DFT results

Task: estimate the HSE06+D3(BJ)//r2SCAN+rVV10 result for a 6-atom Fe cluster on Si(111), with one CH3 on each top Si atom (lowest form found, unreacted with the surface) (remark: the same calculation in r2SCAN+rVV10 missed its lab check; may include a change of the surface itself; an atom lies within the surface; the lowest form lies wholly beneath the top layer; rests on an intact structure that is metastable against reacting with the surface; the flat form may be barely stable, or a saddle; its magnetic state differs between methods; the flat form isn't level).
Answer: energy per atom to break the cluster up completely into isolated adatoms on the surface 0.12 eV, energy released per atom on forming the adsorbed cluster from free gas-phase atoms (positive if exothermic) 2.23 eV and E_4 + E_2 − EN (adsorbed clusters, N the total number of atoms) -0.16 eV

Task: estimate the r2SCAN+rVV10 result for an adsorbed molybdenum cluster of 3 atoms on clean GaN(10-10) (most stable structure located, not reacted with the substrate) (remark: this method missed its lab check; the intact adatom is only metastable; rests on an intact structure that is metastable against reacting with the surface).
Answer: energy per atom to break the cluster up completely into isolated adatoms on the surface 1.00 eV and E_detach (one atom to an isolated adatom) 1.07 eV

Q: What does r2SCAN+rVV10 give for a 6-atom Mo cluster on bare IrO2(110) (lowest form found, unreacted with the surface) (remark: this method missed its lab check; may include a change of the surface itself; a larger cell may hold a lower, longer shape; rests on an intact structure that is metastable against reacting with the surface; the thin slab distorts)?
A: The energy per atom to break the cluster up completely into isolated adatoms on the surface is 0.20 eV and the E_detach (one atom to an isolated adatom) is -0.03 eV.

Task: estimate the r2SCAN+rVV10 result for Nb6/MoS2 monolayer, freestanding, with 1 in 16 top S atoms vacant (most stable structure located, not reacted with the substrate) (remark: this method missed its lab check; each separated part has a vacancy of its own; rests on an intact structure that is metastable against reacting with the surface).
Answer: energy per atom to break the cluster up completely into isolated adatoms on the surface -0.53 eV, E_detach (one atom to an isolated adatom) 0.15 eV, E_4 + E_2 − EN (adsorbed clusters, N the total number of atoms) 0.41 eV and E_3 + E_3 − EN (adsorbed clusters, N the total number of atoms) 1.45 eV

Task: estimate the RPBE result for an adsorbed antimony cluster of 6 atoms on clean TiC(100) (most stable structure located, not reacted with the substrate) (remark: the same calculation in r2SCAN+rVV10 missed its lab check; a larger cell may hold a lower, longer shape).
Answer: energy per atom to break the cluster up completely into isolated adatoms on the surface 0.48 eV, E_detach (one atom to an isolated adatom) 0.40 eV, energy released per atom on forming the adsorbed cluster from free gas-phase atoms (positive if exothermic) 2.50 eV, E_4 + E_2 − EN (adsorbed clusters, N the total number of atoms) -0.29 eV and E_3 + E_3 − EN (adsorbed clusters, N the total number of atoms) -0.05 eV

Q: What does PBEsol give for a 3-atom Mg cluster on bare GaAs(110) (lowest form found, unreacted with the surface) (remark: the same calculation in r2SCAN+rVV10 missed its lab check; may include a change of the surface itself; the flat form isn't level)?
A: The energy per atom to break the cluster up completely into isolated adatoms on the surface is 0.02 eV, the E_detach (one atom to an isolated adatom) is 0.31 eV, the formation energy per metal atom (reference: bulk metal) is 0.18 eV and the energy released per atom on forming the adsorbed cluster from free gas-phase atoms (positive if exothermic) is 1.54 eV.

Task: estimate the RPBE result for Re_3 on clean tetragonal W2N(001) (β-Mo2N structure) (lowest energy found, reactions with the surface allowed) (remark: the same calculation in r2SCAN+rVV10 missed its lab check; it reacts with the surface, and a lower structure may well be missing; the surface is metastable, as it has a lower form).
Answer: energy per atom to break the cluster up completely into isolated adatoms on the surface 0.05 eV, formation energy per metal atom (reference: bulk metal) 0.56 eV and energy released per atom on forming the adsorbed cluster from free gas-phase atoms (positive if exothermic) 6.48 eV

Q: What does rev-vdW-DF2 give for Ag 3-mer on clean Ge(100) reconstructed p(2×2) with buckled dimers (most stable structure located, not reacted with the substrate) (remark: the same calculation in r2SCAN+rVV10 missed its lab check; may include a change of the surface itself)?
A: The energy per atom to break the cluster up completely into isolated adatoms on the surface is 0.18 eV.

Task: estimate the r2SCAN+rVV10 result for adsorbed Fe cluster of size n = 2 on Mo(110) (most stable structure located, not reacted with the substrate) (remark: this method missed its lab check).
Answer: energy per atom to break the cluster up completely into isolated adatoms on the surface 0.14 eV, E_detach (one atom to an isolated adatom) 0.28 eV, formation energy per metal atom (reference: bulk metal) 0.52 eV and energy released per atom on forming the adsorbed cluster from free gas-phase atoms (positive if exothermic) 4.37 eV

Q: What does HSE06+D3(BJ)//r2SCAN+rVV10 give for a 1T-SnS2-monolayer-supported Sn2 cluster (most stable structure located, not reacted with the substrate) (remark: the same calculation in r2SCAN+rVV10 missed its lab check)?
A: The energy per atom to break the cluster up completely into isolated adatoms on the surface is 0.13 eV, the E_detach (one atom to an isolated adatom) is 0.26 eV and the energy released per atom on forming the adsorbed cluster from free gas-phase atoms (positive if exothermic) is 2.43 eV.

Q: What does r2SCAN+rVV10 give for Au_3/ML-MoSe2 (ML = monolayer) (most stable structure located, not reacted with the substrate) (remark: this method missed its lab check)?
A: The energy per atom to break the cluster up completely into isolated adatoms on the surface is 1.02 eV, the E_detach (one atom to an isolated adatom) is 1.21 eV, the formation energy per metal atom (reference: bulk metal) is 1.76 eV and the energy released per atom on forming the adsorbed cluster from free gas-phase atoms (positive if exothermic) is 2.06 eV.

Task: estimate the rev-vdW-DF2 result for a supported 6-atom Mn cluster on hydroxylated m-HfO2(-111) bearing 2.3 terminal and 2.3 bridging OH groups per square nanometre (most stable structure located, not reacted with the substrate) (remark: the same calculation in r2SCAN+rVV10 missed its lab check; rests on an intact structure that is metastable against reacting with the surface; a cluster changed between flat and heaped in this method; the flat form isn't level).
Answer: energy per atom to break the cluster up completely into isolated adatoms on the surface 1.09 eV, E_detach (one atom to an isolated adatom) 1.69 eV, energy released per atom on forming the adsorbed cluster from free gas-phase atoms (positive if exothermic) 2.17 eV and E_3 + E_3 − EN (adsorbed clusters, N the total number of atoms) 2.59 eV

Task: estimate the PBEsol result for a 3-atom Nb cluster on Ru(0001), with a full layer of H in fcc hollows (lowest form found, unreacted with the surface) (remark: the same calculation in r2SCAN+rVV10 missed its lab check; rests on an intact structure that is metastable against reacting with the surface).
Answer: energy per atom to break the cluster up completely into isolated adatoms on the surface 0.00 eV, E_detach (one atom to an isolated adatom) 0.42 eV and formation energy per metal atom (reference: bulk metal) 1.60 eV

Task: estimate the PBEsol result for an adsorbed tin cluster of 5 atoms on clean RuO2(110) (most stable structure located, not reacted with the substrate) (remark: the same calculation in r2SCAN+rVV10 missed its lab check; the slab's magnetism may be an artefact).
Answer: energy per atom to break the cluster up completely into isolated adatoms on the surface -0.02 eV, E_detach (one atom to an isolated adatom) 0.06 eV and E_3 + E_2 − EN (adsorbed clusters, N the total number of atoms) -0.01 eV

Q: What does RPBE give for a 3-atom Re cluster on Ir(111) (lowest form found, unreacted with the surface) (remark: the same calculation in r2SCAN+rVV10 missed its lab check)?
A: The energy per atom to break the cluster up completely into isolated adatoms on the surface is 0.67 eV, the E_detach (one atom to an isolated adatom) is 1.42 eV, the formation energy per metal atom (reference: bulk metal) is 1.49 eV and the energy released per atom on forming the adsorbed cluster from free gas-phase atoms (positive if exothermic) is 5.55 eV.

Q: What does HSE06+D3(BJ)//r2SCAN+rVV10 give for SiO2(101)-supported Fe_2 (α-cristobalite phase, 2.4 –OSiMe3 and 2.4 –OH per nm² of surface) (most stable structure located, not reacted with the substrate) (remark: the same calculation in r2SCAN+rVV10 missed its lab check; may include a change of the surface itself; an atom lies within the surface; rests on an intact structure that is metastable against reacting with the surface; the flat form isn't level)?
A: The energy per atom to break the cluster up completely into isolated adatoms on the surface is 0.26 eV, the E_detach (one atom to an isolated adatom) is 0.52 eV and the energy released per atom on forming the adsorbed cluster from free gas-phase atoms (positive if exothermic) is 0.81 eV.